crystal  space group  system  method  theoretical VBM–CBM gap [eV]
PbSi3  P-4m2  in the SnSi3 lattice  LDA  0.00
lithium cyanide  R3m  -  PBEsol  4.77
caesium dichloroiodide  R-3m  -  r2SCAN0  4.38
AlGa3NP3  Pm  -  HSE06  0.75